Computed values

Calculations on Ga-site C at the Ga-core Frank partial dislocation of vacancy character in gallium arsenide (GaAs) [F-43m] (1/3⟨111⟩ partial dislocation, line along ⟨110⟩, fault in the (111) plane, core configuration of lowest energy found, periodic images of the defect 16.0 Å apart along the line) with r2SCAN yield a dNN(C) at the dislocation core, q = -1 of 2.03 angstrom, a Löwdin Q(C), core site, charge state -1 of -0.61 e, a separation between the most favourable binding site and the centre of the dislocation core in charge state -1 of 1.1 angstrom and an excess Voronoi cell volume in the defect-free core at its preferred segregation site (charge state -1) of 9.4 %.